DFT results

Crystal	Case	Method	Remark	Result
bare anatase TiO2(101)	reaction Ti(NMe2)3* → Ti(NMe2)2* + NMe2* (further dissociation; following Ti(NMe2)4 → Ti(NMe2)3* + NMe2*; the grafted Ti is bonded to three O of the surface), 1.16 nm² supercell	HSE06-D3(BJ)//r2SCAN+rVV10	not checked against measurements	energy of reaction 1.22 eV; reaction energy (to the product, at the best site found) 0.11 eV
IrF2* + H* -> IrF* + HF* on Ir (100)	-	r2SCAN+rVV10//rev-vdW-DF2	this method puts whole depositions too far uphill	energy change of the surface reaction, each species adsorbed on its own -0.12 eV
Si(100)-2×1 with the dangling bond of every dimer atom saturated by one H	etch step (*Si)2(*SiH)SiH + F2(g) → (*Si)(*SiH)SiHF + *SiF (F2 breaking the Si-Si back bond; doped with P; P in place of a subsurface Si, two bonds from the site), 1.18 nm² surface cell	RPBE//r2SCAN+rVV10	not checked against measurements; a state is metallic, and so sensitive to the k-mesh	reaction energy at the most favourable site found (product relative to separated reactants) -5.99 eV
CoH(PF3)3* → Co(PF3)3* + H* on Co/Si-terminated CoSi2(110)	-	r2SCAN+rVV10//rev-vdW-DF2	this method puts whole depositions too far uphill	energy change of the surface reaction, each species adsorbed on its own -0.29 eV
α-cristobalite SiO2(101) with 4.9 single silanols per nm²	reaction O-InMe(dmp)* + O3 → O-In(dmp)(OOOMe)* (oxidant's insertion; following O-H* + InMe2(dmp) → O-InMe(dmp)* + CH4; the grafted In is bonded to one O of the surface; dmp = 3-dimethylaminopropyl), 1.63 nm² cell	r2SCAN+rVV10	not checked against measurements	reaction energy relative to the separated reactants -3.06 eV
the reaction Al(Me-amd)I* → AlI* + Me-amd* on Al-terminated NiAl(100)	Me-amd: N,N'-dimethylacetamidinate	rev-vdW-DF2	this method puts whole depositions too far uphill	energy change of the surface reaction, each species adsorbed on its own -0.11 eV
As2Se3 in the amorphous state	reaction As-As + HF → As-F + H-As of one molecule with one As-As bond, one 2.55 Å As–As bond picked for a low transition state, attacked As bonded to 2 Se and 1 As, leaving As bonded to 2 Se and 1 As at 101° and 103° to the bond	r2SCAN on r2SCAN+rVV10 geometries	the same calculation in r2SCAN+rVV10 missed its lab check on reaction energies; a learned potential made the glass	ΔEr with respect to the isolated gas molecule and the empty glass host (exothermic if < 0) 0.21 eV
fragmentation of surface-bound Ni(CH3N(CH2)CH2CH2N(CH3)CH3) into adsorbed atomic nickel and adsorbed CH3N(CH2)CH2CH2N(CH3)CH3 on the aluminum-terminated Ni2Al3(10-11) facet	-	RPBE//rev-vdW-DF2	this method puts whole depositions too far uphill	energy change of the surface reaction, each species adsorbed on its own 0.09 eV
dissociation of adsorbed HCOOH into adsorbed COOH and H on C2H5-precovered Ru(10-15) (5.9 C2H5 per nm²)	surface cell area 1.35 nm²	RPBE//rev-vdW-DF2	not checked against measurements; the layer rearranges into a higher form than its reference, and a lower one may exist; the layer rearranges into a lower form than its reference; the layer has a lower arrangement that the search missed; the search may have missed a lower arrangement of the layer	energy change of the surface reaction, each species adsorbed on its own -0.66 eV
elementary step Al(CH3O)Cl* → AlCl* + CH3O* on the Al-terminated D0₂₃-ZrAl3(110) slab	-	RPBE//rev-vdW-DF2	this method puts whole depositions too far uphill	energy change of the surface reaction, each species adsorbed on its own 0.30 eV
SiHI2* → SiI2* + H* on Si/Ti-terminated Ti5Si3(0001)	-	optB88-vdW//rev-vdW-DF2	not checked against measurements; the program warned about an electronic state	energy change of the surface reaction, each species adsorbed on its own -0.93 eV
N(CH3)3* → CH3N(CH2)CH3* + H* on Al/Ru-terminated RuAl(110)	-	r2SCAN+rVV10//rev-vdW-DF2	not checked against measurements; the slab's lower magnetic state isn't used	energy change of the surface reaction, each species adsorbed on its own -0.40 eV
reaction AlH(N(CH3)2)* → Al(N(CH3)2)* + H* on Al/Cu-terminated θ-CuAl2(101)	-	optB88-vdW//rev-vdW-DF2	this method puts whole depositions too far uphill	energy change of the surface reaction, each species adsorbed on its own 0.05 eV
3C-SiC(001) 2×1 covered by H	reaction Cl(g) + H* → HCl(g) (abstraction by a radical) at a surface Si atom, 1.52 nm² surface cell	rev-vdW-DF2//r2SCAN+rVV10	not checked against measurements; the path is probably at a poor site	net reaction energy including product desorption, from separated reactants to separated products -0.91 eV; energy change from separated reactants to products still adsorbed on the surface -1.16 eV; E_des of the gaseous product 0.26 eV
reaction Mo(C6H6)2* → Mo(cyclo[CCHCHCHCHCH])(C6H6)* + H* on Si-terminated Mo5Si3(110)	-	optB88-vdW//rev-vdW-DF2	this method puts whole depositions too far uphill	energy change of the surface reaction, each species adsorbed on its own -1.93 eV
Pt(cod)(a) → Pt(cyclo[CH2CH2CHCHCH2CHCHCH])(a) + H(a) on the Pt(111) facet	cod: 1,5-cyclooctadiene	RPBE//rev-vdW-DF2	this method puts whole depositions too far uphill	energy change of the surface reaction, each species adsorbed on its own 0.87 eV